Computed values

With r2SCAN+rVV10 with HSE06 band edges, we obtain for Fm-3m CaO(100) on Pmc21 ScAlN2(110) [wurtzite (10-10)], fit 2 a VBM of the film relative to the substrate of -1.46 eV and a CBM of the film relative to the substrate of -0.355 eV.
With r2SCAN+rVV10 with HSE06 band edges, we obtain for cubic hafnium oxide (111) with a chromium aluminum carbide (0001) overlayer (remark: this method failed a lab check: a barrier's change between two metals on one substrate) an electron Schottky barrier of 1.64 eV and a hole Schottky barrier of 3.79 eV.
Calculations on CuZn(110) deposited on anatase-structured titanium dioxide (001) with r2SCAN+rVV10 yield an interfacial distance of 1.31 Å.
Calculations on the In₀.₅Ga₀.₅P/In₀.₂₅Al₀.₃₇₅Ga₀.₃₇₅P heterojunction, pseudomorphic on GaAs(001) with HSE06+SOC yield a CBM of the second layer relative to the first layer of -0.0748 eV, a VBM of the first layer relative to the second layer of 0.117 eV, a theoretical band gap of the first layer of 1.94 eV and a theoretical band gap of the second layer of 1.98 eV.
Calculations on potassium(110) on an α-W(110) substrate with r2SCAN+rVV10 yield an ideal work of separation of 1.12 J m-2, a shortest nearest-neighbour distance across the interface of 3.22 Å and a junction contact potential of -2.58 eV.
Calculations on Im-3m Fe(110) on P63mc CdSe(11-20) with r2SCAN+rVV10 with HSE06 band edges (remark: this method failed a lab check: a barrier's change between two metals on one substrate) yield an electron Schottky barrier of -0.268 eV and a hole Schottky barrier of 1.73 eV.
Calculations on monolayer WSe2 on NiAl(110) with r2SCAN+rVV10 with HSE06 band edges (remark: this method failed a lab check: a barrier's change between two contacts, against spectra) yield an electron Schottky barrier of 0.712 eV and a hole Schottky barrier of 1.04 eV.
With r2SCAN+rVV10, we obtain for dimolybdenum carbide (010) on a cubic gallium nitride (110) substrate (remark: this method failed a lab check: work of separation) an ideal work of separation of 2.94 J m-2.
Calculations on a tantalum/In₂AsP(110) stack with r2SCAN meta-GGA yield an interface energy of -0.147 J m-2.
Calculations on a sodium/zinc sulfide (001) stack with r2SCAN with HSE06 band edges (remark: this method failed a lab check: a barrier's change between two contacts on one III–V crystal; this method failed a lab check: a barrier's change between two nitrides or other such compounds on Si or Ge) yield an electron Schottky barrier of 0.545 eV and a hole Schottky barrier of 2.81 eV.
With r2SCAN meta-GGA, we obtain for orthorhombic SrGa₂As₂O₇ (Pnma, orthorhombic) a ΔE_f of -2.00 eV/atom.
Calculations on silver(111) on a cubic lanthanum(111) substrate with r2SCAN+rVV10 yield an ideal work of separation of 2.20 J m-2, a shortest nearest-neighbour distance across the interface of 3.01 Å and a junction contact potential of 1.14 eV.
Calculations on Im-3m Nb(100) on Fm-3m BaTe(100) with r2SCAN+rVV10 (remark: this method failed a lab check: work of separation) yield an ideal work of separation of 1.05 J m-2.
Calculations on hexagonal cadmium selenide (101̄0) with an iridium(111) overlayer with r2SCAN+rVV10 with HSE06 band edges (remark: this method failed a lab check: a barrier's change between two metals on one substrate) yield an electron Schottky barrier of 0.0339 eV and a hole Schottky barrier of 1.42 eV.
Calculations on lead sulfide (110) with a LiTl(110) overlayer with r2SCAN+rVV10 with HSE06 band edges (remark: this method failed a lab check: a barrier's change between two metals on one substrate) yield a hole Schottky barrier of 0.832 eV.
With r2SCAN+rVV10, we obtain for LaPb₃(110) on a Ca₃PN(110) substrate (remark: this method failed a lab check: work of separation) an ideal work of separation of 1.34 J m-2.
With r2SCAN+rVV10 with HSE06 band edges, we obtain for Sr₃Sn₂O₇(100) with a HfIr₃(100) overlayer (remark: this method failed a lab check: a barrier's change between two metals on one substrate) an electron Schottky barrier of 0.0434 eV and a hole Schottky barrier of 4.09 eV.
Calculations on Ba₃In₂O₆(001) with a tantalum nitride (101̄0) (P6̄m2) overlayer with r2SCAN+rVV10 with HSE06 band edges (remark: this method failed a lab check: a barrier's change between two metals on one substrate) yield an electron Schottky barrier of -0.410 eV and a hole Schottky barrier of 2.53 eV.
Calculations on a molybdenum diselenide/WTeSe van der Waals heterostructure with r2SCAN+rVV10 with HSE06 band edges yield a CBM of the top layer relative to the bottom layer of 0.0892 eV.
With r2SCAN+rVV10, we obtain for Im-3m Li(110) on Pm-3m LaZn(110) an ideal work of separation of 1.21 J m-2, a shortest nearest-neighbour distance across the interface of 2.65 Å and a junction contact potential of 0.164 eV.
With r2SCAN with HSE06 band edges, we obtain for a lanthanum monosilicide/AlGaAs₂(001) stack (remark: this method failed a lab check: a barrier's change between two contacts on one III–V crystal; this method failed a lab check: a barrier's change between two nitrides or other such compounds on Si or Ge) an electron Schottky barrier of 0.505 eV and a hole Schottky barrier of 1.23 eV.
With HSE06 with r2SCAN's spin-orbit shift, we obtain for a WTeS/HfSSe van der Waals heterostructure a theoretical band gap of the bottom layer of 1.41 eV and a theoretical band gap of the top layer of 1.65 eV.
With r2SCAN+rVV10 with HSE06 band edges, we obtain for aluminum nitride (101̄0) with a titanium carbide (100) overlayer (remark: this method failed a lab check: a barrier's change between two metals on one substrate) an electron Schottky barrier of 2.70 eV and a hole Schottky barrier of 2.94 eV.
With r2SCAN meta-GGA, we obtain for tetragonal VCo₄Ga₃ (I4/mmm, tetragonal) a misfit strain for the best symmetry-preserving match to MgO(001) of 3.3 %, an area of the smallest interface cell matching the MgO(001) substrate to within 2% of 80 Å², an in-plane strain for the best simple symmetry-conserving match to (001)-oriented MgO of 3.3 % and a strain ε at the optimal simple lattice match with MgO(001) of 3.3 %.
Calculations on I-4 Cu2ZnGeTe4(001) on Pm-3m SrTiO3(100) with r2SCAN+rVV10 yield an ideal work of separation of 0.867 J m-2, a shortest nearest-neighbour distance across the interface of 1.79 Å and an interface dipole potential of 2.58 eV.
With HSE06 with r2SCAN's spin-orbit shift, we obtain for PtSTe on ZrNCl (remark: unreliable, as it has next to no gap) a theoretical band gap of the bottom layer of 2.88 eV and a theoretical band gap of the top layer of 1.23 eV.
Calculations on the potassium niobate/barium titanate heterojunction, pseudomorphic on K₀.₅Na₀.₅TaO₃(001) with a dielectric-dependent hybrid+SOC yield a VBM of the first layer relative to the second layer of -0.254 eV, a theoretical band gap of the first layer of 2.96 eV and a theoretical band gap of the second layer of 3.20 eV.
Calculations on R3m BaTiO3(11-20) on I-42d ZnGeAs2(101), fit 2 with r2SCAN+rVV10 with HSE06 band edges yield a VBM of the film relative to the substrate of -3.20 eV and a CBM of the film relative to the substrate of -0.555 eV.
Calculations on C2/m Ga2O3(100) on I-4 ZnAl2Te4(100) with r2SCAN+rVV10 yield an ideal work of separation of 0.181 J m-2, a shortest nearest-neighbour distance across the interface of 3.17 Å and an interface dipole potential of 0.306 eV.
Calculations on iridium(110) on a scandium disilicate (110) substrate with r2SCAN+rVV10 yield a shortest nearest-neighbour distance across the interface of 2.11 Å and an interface dipole potential of 0.551 eV.
Calculations on molybdenum disilicide (101) on a bismuth orthosilicate (110) substrate, fit 2 with r2SCAN+rVV10 yield a shortest nearest-neighbour distance across the interface of 1.67 Å and an interface dipole potential of 0.688 eV.
Calculations on cesium bromide (110) on a Gd₃NbO₇(100) substrate with r2SCAN+rVV10 yield an ideal work of separation of 0.924 J m-2, a shortest nearest-neighbour distance across the interface of 2.81 Å and an interface dipole potential of 1.50 eV.